First-principles data

crystal & case & functional & remark & result \\
\hline
two-atom system of uncharged Sr and Ba in free space & spin treatment: unrestricted, state: lowest found & scalar-relativistic MP2 & unlike r2SCAN's & net number of unpaired electrons at 0.6 Å 2; net number of unpaired electrons at 0.7 Å 0.00; net number of unpaired electrons at 1.5 Å 2; net number of unpaired electrons at 1.6 Å 2; net number of unpaired electrons at 3.25 Å 0.00; net number of unpaired electrons at 3.5 Å 0.00 \\
two-atom system of uncharged Co and As in free space & spin treatment: unrestricted, state: lowest found & scalar-relativistic PBE0 & unlike r2SCAN's & net number of unpaired electrons at 0.45 Å 0.00 \\
an isolated pair of neutral Ti and Hg atoms & lowest electronic state found, spin-unrestricted & scalar-relativistic Hartree-Fock & unlike r2SCAN's & net number of unpaired electrons at 2.6 Å 2 \\
two-atom system of uncharged Ga and Ta in free space & spin treatment: unrestricted, state: lowest found & scalar-relativistic CCSD(T) & unlike r2SCAN's & net number of unpaired electrons at 1.6 Å 0.00; net number of unpaired electrons at 2 Å 0.00; net number of unpaired electrons at 2.2 Å 4 \\
an isolated pair of neutral Ag and Os atoms & lowest electronic state found, spin-unrestricted & scalar-relativistic PBE0 & unlike r2SCAN's & net number of unpaired electrons at 0.45 Å 1 \\
two-atom system of uncharged Sc and Xe in free space & spin treatment: unrestricted, state: lowest found & scalar-relativistic r2SCAN & spin-contaminated, so the true ground state's may differ & net number of unpaired electrons at 3 Å 1; net number of unpaired electrons at 3.25 Å 1; net number of unpaired electrons at 3.5 Å 1; net number of unpaired electrons at 3.75 Å 1 \\
two-atom system of uncharged Ru and Xe in free space & spin treatment: unrestricted, state: lowest found & scalar-relativistic MP2 & less sure, as one determinant describes the pair poorly; unlike r2SCAN's & net number of unpaired electrons at 0.7 Å 2 \\
two-atom system of uncharged Ne and V in free space & spin treatment: unrestricted, state: lowest found & scalar-relativistic r2SCAN & - & net number of unpaired electrons at 0.9 Å 1; net number of unpaired electrons at 1 Å 1; net number of unpaired electrons at 1.1 Å 3; net number of unpaired electrons at 1.2 Å 3; net number of unpaired electrons at 1.3 Å 5; net number of unpaired electrons at 1.4 Å 5 \\
two-atom system of uncharged B and Fe in free space & spin treatment: unrestricted, state: lowest found & scalar-relativistic Hartree-Fock & unlike r2SCAN's & net number of unpaired electrons at 0.8 Å 3; net number of unpaired electrons at 0.9 Å 3; net number of unpaired electrons at 1 Å 3; net number of unpaired electrons at 1.1 Å 3; net number of unpaired electrons at 1.2 Å 3; net number of unpaired electrons at 1.3 Å 3 \\
two-atom system of uncharged N and Y in free space & spin treatment: unrestricted, state: lowest found & scalar-relativistic Hartree-Fock & unlike r2SCAN's & net number of unpaired electrons at 0.8 Å 0.00; net number of unpaired electrons at 0.9 Å 2; net number of unpaired electrons at 1 Å 2; net number of unpaired electrons at 1.5 Å 2 \\
isolated Cu⁰–Cu⁰ atom pair & spin treatment: unrestricted, state: lowest found & scalar-relativistic Hartree-Fock & unlike r2SCAN's & net number of unpaired electrons at 1.1 Å 2; net number of unpaired electrons at 1.3 Å 2 \\
isolated Pd⁰–Pd⁰ atom pair & spin treatment: unrestricted, state: lowest found & scalar-relativistic r2SCAN & - & net number of unpaired electrons at 0.35 Å 4; net number of unpaired electrons at 0.4 Å 4; net number of unpaired electrons at 0.45 Å 6; net number of unpaired electrons at 0.5 Å 4; net number of unpaired electrons at 0.7 Å 0.00; net number of unpaired electrons at 0.9 Å 2 \\
two-atom system of uncharged N and Si in free space & spin treatment: unrestricted, state: lowest found & scalar-relativistic ωB97M-V & unlike r2SCAN's & net number of unpaired electrons at 0.1 Å 1 \\
an isolated pair of neutral Mn and Ru atoms & lowest electronic state found, spin-unrestricted & scalar-relativistic r2SCAN & - & net number of unpaired electrons at 0.6 Å 3; net number of unpaired electrons at 0.7 Å 3; net number of unpaired electrons at 0.8 Å 3; net number of unpaired electrons at 0.9 Å 3; net number of unpaired electrons at 1 Å 3; net number of unpaired electrons at 1.1 Å 3 \\
an isolated pair of neutral Al and Fe atoms & lowest electronic state found, spin-unrestricted & scalar-relativistic PBE0 & unlike r2SCAN's & net number of unpaired electrons at 1.2 Å 1 \\
two-atom system of uncharged Y and Cs in free space & spin treatment: unrestricted, state: lowest found & scalar-relativistic MP2 & unlike r2SCAN's & net number of unpaired electrons at 0.6 Å 2; net number of unpaired electrons at 1.1 Å 0.00; net number of unpaired electrons at 1.3 Å 0.00; net number of unpaired electrons at 1.4 Å 2; net number of unpaired electrons at 1.5 Å 2; net number of unpaired electrons at 1.6 Å 2 \\